## α-cristobalite SiO2(101) with 4.9 Q³ silanols/nm², O atom (in C8H8O2Ru; bonded to C; accepting an H bond from O; one of 2 alike) of the adsorbed product of the step Ru(chd)(CO)3 → Ru(chd)(CO)2* + CO (chd = 1,3-cyclohexadiene), adsorbate coverage of 0.61 per nm²
HSE06 ΔSCF on r2SCAN+rVV10 geometries results
remark: its lab check passed, but had no case like this; the product may have lower forms
O 1s XPS peak position on a binding-energy scale zeroed at the adsorbate-free surface's vacuum level and calibrated with one measured line: 538.27 eV
ΔBE(O 1s) vs. the substrate peak: 0.32 eV

## non-crystalline Al2O3 carrying 7.2 OH per nm² of surface, surface O atom (bonded to H and Al, and to Si of the adsorbate; 0.2 Å below the adsorbate-free surface's top heavy atom) beside intact adsorbed SiH2Cl2, adsorbate coverage of 0.90 per nm²
PBEsol ΔSCF on r2SCAN+rVV10 geometries results
remark: its lab check passed, but had no case like this; one small patch, and a learned potential made the glass; the surface is metastable, as it has a lower form; a bond of the surface opens
O 1s XPS peak position on a binding-energy scale zeroed at the adsorbate-free surface's vacuum level and calibrated with one measured line: 538.32 eV
ΔBE(O 1s) vs. the substrate peak: 2.28 eV

## bare amorphous InGaZnO4, surface O atom (bonded to Ga, Zn and In, and to In of the adsorbate; 1.9 Å below the adsorbate-free surface's top heavy atom) beside intact adsorbed In(NMe2)3, coverage 0.86 per nm²
r2SCAN ΔSCF on r2SCAN+rVV10 geometries results
remark: its lab check passed, but had no case like this; one small patch, and a learned potential made the glass
O 1s XPS peak position on a binding-energy scale zeroed at the adsorbate-free surface's vacuum level and calibrated with one measured line: 536.04 eV
ΔBE(O 1s) vs. the substrate peak: 0.00 eV
ΔBE_initial(O 1s) vs. substrate peak: 0.08 eV
O 1s final-state shift vs. the substrate line: -0.08 eV

## (001)-oriented monoclinic ZrO2 after surface hydroxylation (7.5 × 10¹⁴ OH/cm² in bridging sites), surface O atom (bonded to 2 Zr, and to Hf of the adsorbate; 0.3 Å below the adsorbate-free surface's top heavy atom) beside the adsorbed product of the step O-H* + HfCl4 → O-HfCl3* + HCl, adsorbate coverage of 0.93 per nm²
r2SCAN ΔSCF on r2SCAN+rVV10 geometries results
remark: its lab check passed, but had no case like this; the product may have lower forms
O 1s XPS peak position on a binding-energy scale zeroed at the adsorbate-free surface's vacuum level and calibrated with one measured line: 535.28 eV
ΔBE(O 1s) vs. the substrate peak: 0.26 eV
ΔBE_initial(O 1s) vs. substrate peak: 0.08 eV
O 1s final-state shift vs. the substrate line: 0.18 eV

## clean (-111)-oriented monoclinic HfO2 surface, surface O atom (bonded to 2 Hf, and to Al of the adsorbate; level with the adsorbate-free surface's top heavy atom) beside intact adsorbed AlMe2Cl, adsorbate coverage of 0.76 per nm²
r2SCAN ΔSCF on r2SCAN+rVV10 geometries results
remark: its lab check passed, but had no case like this
O 1s XPS peak position on a binding-energy scale zeroed at the adsorbate-free surface's vacuum level and calibrated with one measured line: 535.40 eV
ΔBE(O 1s) vs. the substrate peak: -0.08 eV
ΔBE_initial(O 1s) vs. substrate peak: -0.57 eV
O 1s final-state shift vs. the substrate line: 0.49 eV

## gaseous osmium tetroxide (OsO4), O atom (bonded to Os; one of 4 alike), molecule in isolation
r2SCAN ΔSCF on r2SCAN+rVV10 geometries results
remark: its lab check passed, but lacked some of these elements
O 1s binding energy (referenced to the vacuum level, calibrated to one measured line): 539.39 eV
O 1s BE shift from O with 2 bonded H neighbors in H2O vapor: -0.51 eV
initial-state contribution to the O 1s core-level shift relative to O bonded to 2 H in gas-phase H2O: 2.43 eV
core-hole screening part of the O 1s CLS relative to O coordinated to 2 H in an isolated H2O molecule: -2.94 eV

## bare Ir(111), O atom (bonded to 3 Ir of the surface) of adsorbed atomic O, coverage 0.98 per nm²
PBEsol ΔSCF on r2SCAN+rVV10 geometries results
O 1s binding energy (referenced to the Fermi level, calibrated to one measured line): 530.53 eV

## Ru(0001) surface with a 1/4 ML p(2×2) oxygen adlayer in hcp hollow sites, surface O atom (bonded to 2 Ru, and to Ti of the adsorbate; 0.5 Å above the adsorbate-free surface's top heavy atom) beside intact adsorbed TiI4, adsorbate coverage of 0.99 per nm²
PBEsol ΔSCF on r2SCAN+rVV10 geometries results
remark: its lab check passed, but had no case like this; partly dissociated, with a bond stretched by over 18%; at best metastable, as a reacted form is lower; a bond of the surface opens
O 1s binding energy (referenced to the Fermi level, calibrated to one measured line): 530.37 eV

## W(110)/a-HfO2/W(110), O atom (bonded to 1 Hf at 2.04 Å and 3 W at 2.09 to 2.16 Å; 1.2 Å outside the electrode's outer plane) in a stack
PBEsol ΔSCF on r2SCAN geometries results
remark: atoms' shifts narrowly missed their lab check; one small model of the interface; the stack has a lower, rebuilt form; the oxide's binding energies are probably too high
O 1s binding energy relative to the Fermi level, calibrated to one measured line: 531.87 eV

## Mo(110), with half a layer of O in threefold hollows (2×1), surface O atom (bonded to 3 Mo, and to Si of the adsorbate; 0.3 Å above the adsorbate-free surface's top heavy atom) beside reacted SiHMe3 (split into C3H9Si (on O) and H (on Mo)), coverage 0.89 per nm²
RPBE ΔSCF on r2SCAN+rVV10 geometries results
remark: its lab check passed, but had no case like this; other products may be lower
O 1s binding energy (referenced to the Fermi level, calibrated to one measured line): 531.38 eV

## Cl–Si(100)(2×1) with one Si–Cl bond per dimer atom, O atom (in C3H6O2; bonded to H and C) of reacted EtCOOH (inserted into a surface Si-Si bond), adsorbate coverage of 0.85 per nm²
r2SCAN ΔSCF on r2SCAN+rVV10 geometries results
remark: other products may be lower
O 1s XPS peak position on a binding-energy scale zeroed at the adsorbate-free surface's vacuum level and calibrated with one measured line: 538.29 eV

## AlN(10-10) fully covered with Al-NH2 and N-H groups (one NH2 per top Al, one H per top N), O atom (in ClMoO2; bonded to Mo; accepting an H bond from N; one of 2 alike) of the adsorbed product of the step N-H* + MoO2Cl2 → N-MoO2Cl* + HCl, adsorbate coverage of 1.08 per nm²
PBEsol ΔSCF on r2SCAN+rVV10 geometries results
remark: its lab check passed, but had no case like this; the product may have lower forms
O 1s XPS peak position on a binding-energy scale zeroed at the adsorbate-free surface's vacuum level and calibrated with one measured line: 534.38 eV